First-principles data

With DFT (r2SCAN), we obtain for the recoil ejection of GaCl from the surface of a-InGaZnO₄ dosed with 6.0 HCl per nm², starting from the bare surface (kick along the outward normal to the group GaCl as a whole with ligands that it shared with its neighbours, which has 4 Ga-O and 1 Cl-Zn bonds to the surface and whose Ga lies 3.52 Å below the highest atom, 1.16 nm² cell at 0 K) (remark: a learned potential made the glass) a mean Ga–O anchoring bond length, pre-kick of 1.92 Å, a Cl–Zn distance (bond to the surface, before recoil) of 2.27 Å, an intragroup Ga-Cl bond length before the kick of 2.43 Å, a total QTAIM charge of the group prior to recoil of 1.30 e, a net atomic charge from Bader analysis of the Ga atom about to be kicked of 1.91 e and a mean Bader charge ⟨q_O⟩ of its bonding partners before the recoil of -1.28 e.